DFT results

## YAgTe2 (P-421m)
r2SCAN+rVV10 results
shortest Ag–Te distance: 2.88 Å
shortest Y–Te distance: 3.02 Å

## BaGaF$_5$ (P2$_1$2$_1$2$_1$)
DFT (r2SCAN) results
shortest Ga–F distance: 1.85 Å
shortest Ba–F distance: 2.65 Å

## Mn(HSO$_4$)$_2$ (P2$_1$/c)
r2SCAN+U results
shortest H–O distance: 0.99 Å
shortest S–O distance: 1.45 Å
shortest Mn–O distance: 2.15 Å

## LiZn(CO$_3$)(OH) (Pmn2$_1$)
DFT (r2SCAN) results
shortest H–O distance: 0.98 Å
shortest C–O distance: 1.28 Å
shortest Li–O distance: 1.90 Å
shortest Zn–O distance: 1.95 Å

## LiU$_3$O$_8$ (Amm2)
r2SCAN+U results
shortest Li–O distance: 2.05 Å
shortest U–O distance: 2.12 Å

## YbZnPb (P6$_3$mc)
DFT (r2SCAN) results
shortest Zn–Pb distance: 2.81 Å
shortest Yb–Zn distance: 3.06 Å

## AgPO$_4$ (C2/c)
DFT (r2SCAN) results
shortest P–O distance: 1.54 Å
shortest Ag–O distance: 1.99 Å

## Cu$_2$HgSnTeS$_3$ (Cm)
DFT (r2SCAN) results
shortest Cu–S distance: 2.29 Å
shortest Sn–S distance: 2.46 Å
shortest Cu–Te distance: 2.59 Å
shortest Hg–S distance: 2.60 Å

## Nb$_5$S$_4$ (I4/m)
DFT (r2SCAN) results
shortest Nb–S distance: 2.49 Å

## ordered Ba0.5Sr0.5HfO3 (I-42m)
DFT (r2SCAN) results
shortest Hf–O distance: 2.08 Å
shortest Sr–O distance: 2.66 Å
shortest Ba–O distance: 2.78 Å

## NiV$_2$O$_6$ (C2/m)
r2SCAN+U results
shortest V–O distance: 1.66 Å
shortest Ni–O distance: 1.97 Å

## KCd$_4$P$_3$ (R$\bar{3}$m)
DFT (r2SCAN) results
shortest Cd–P distance: 2.56 Å
shortest K–P distance: 3.37 Å

## BaNdMn2O5 (P4/mmm)
r2SCAN+U results
shortest Mn–O distance: 2.02 Å
shortest Nd–O distance: 2.49 Å
shortest Ba–O distance: 2.82 Å

## Ba$_3$HfTi$_2$O$_9$ (P$\bar{3}$m1)
DFT (r2SCAN) results
shortest Ti–O distance: 1.98 Å
shortest Hf–O distance: 2.09 Å
shortest Ba–O distance: 2.84 Å

## Sr$_2$CrNbO$_6$ (Fm$\bar{3}$m)
r2SCAN+U results
shortest Cr–O distance: 1.97 Å
shortest Nb–O distance: 1.98 Å
shortest Sr–O distance: 2.79 Å

## Zn$_2$NBr (Pna2$_1$)
DFT (r2SCAN) results
shortest Zn–N distance: 1.87 Å
shortest Zn–Br distance: 2.60 Å

## ν-DyBO$_3$
DFT (r2SCAN) results
shortest B–O distance: 1.35 Å
shortest Dy–O distance: 2.21 Å

## MgGa$_2$SnN$_4$ (I$\bar{4}$2m)
DFT (r2SCAN) results
shortest Ga–N distance: 1.97 Å
shortest Mg–N distance: 2.06 Å
shortest Sn–N distance: 2.06 Å

## Ag$_2$BiO$_3$ (Pnn2)
DFT (r2SCAN) results
shortest Bi–O distance: 2.09 Å
shortest Ag–O distance: 2.12 Å

## GdNi$_2$B$_2$C (I4/mmm)
DFT (r2SCAN) results
shortest B–C distance: 1.49 Å
shortest Ni–B distance: 2.08 Å
shortest Gd–C distance: 2.52 Å

## AgCu3V4O12 (Im-3)
DFT (r2SCAN) results
shortest V–O distance: 1.91 Å
shortest Cu–O distance: 1.96 Å
shortest Ag–O distance: 2.60 Å

## HgIn6Te4 (P-1)
r2SCAN+rVV10 results
shortest Hg–In distance: 2.91 Å
shortest In–Te distance: 3.00 Å

## chalcopyrite GaAlAs$_2$
DFT (r2SCAN) results
shortest Al–As distance: 2.46 Å
shortest Ga–As distance: 2.46 Å

## BaGdCl$_5$ (C2/c)
r2SCAN+rVV10 results
shortest Gd–Cl distance: 2.73 Å
shortest Ba–Cl distance: 3.17 Å

## antiperovskite Sc$_3$AlC
DFT (r2SCAN) results
shortest Sc–C distance: 2.25 Å
shortest Sc–Al distance: 3.18 Å

## SrAl$_2$Ge$_2$O$_8$ (P$\bar{3}$)
DFT (r2SCAN) results
shortest Al–O distance: 1.70 Å
shortest Ge–O distance: 1.70 Å
shortest Sr–O distance: 2.58 Å

## KSn2Br5 (I4/mcm)
r2SCAN+rVV10 results
shortest Sn–Br distance: 2.77 Å
shortest K–Br distance: 3.49 Å

## MnSbO$_4$ (Cmmm)
r2SCAN+U results
shortest Mn–O distance: 1.94 Å
shortest Sb–O distance: 1.98 Å

## AgCr(SO$_4$)$_2$ (C2/m)
r2SCAN+U results
shortest S–O distance: 1.44 Å
shortest Cr–O distance: 1.95 Å
shortest Ag–O distance: 2.42 Å

## CoGeF6 (R-3)
r2SCAN+U results
shortest Ge–F distance: 1.80 Å
shortest Co–F distance: 2.04 Å

## Ba$_2$SnTe$_2$S$_2$ (P2$_1$/m)
r2SCAN+rVV10 results
shortest Sn–S distance: 2.42 Å
shortest Sn–Te distance: 2.71 Å
shortest Ba–S distance: 3.20 Å

## BaF$_4$ (P2$_1$/m)
DFT (r2SCAN) results
shortest F–F distance: 1.60 Å
shortest Ba–F distance: 2.67 Å